Computed values

Compound; Symmetry; Functional; Remark; Formation energy [eV/atom]
SnTiCu2O6; Pmm2; r2SCAN+D3(BJ); not the ground state; -1.67
PdNi2Sc9; Immm; optB88-vdW; -; -0.32